[DFT (r2SCAN)] tetragonal EuGaRu (No. 129): real part ε1 of the complex permittivity for 633 nm light = 5.1, imaginary permittivity ε″ at 633 nm = 17
[DFT (r2SCAN)] orthorhombic AgCa6Pd5 (No. 65): real part ε1 of the complex permittivity for 633 nm light = -12, imaginary permittivity ε″ at 633 nm = 6.9
[DFT (r2SCAN)] B2 CuY: real part ε1 of the complex permittivity for 633 nm light = -3.2, imaginary permittivity ε″ at 633 nm = 5.3
[DFT (r2SCAN)] trigonal MoNb2Ti6 (No. 164): real part ε1 of the complex permittivity for 633 nm light = -2.3, imaginary permittivity ε″ at 633 nm = 17